{"compound": "Ta4AlC3", "space_group": "P63/mmc", "method": "AM05", "isotropic shear modulus [GPa]": 160, "isotropic Young's modulus [GPa]": 397, "isotropic Poisson's ratio": 0.239, "elastic constant C11 [GPa]": 483, "elastic constant C12 [GPa]": 141, "elastic constant C13 [GPa]": 150, "lab value": "shear modulus 132 GPa (β, 413 MAX phase), Young's modulus 324 GPa (β, 413 MAX phase), Poisson's ratio 0.23 (β)"}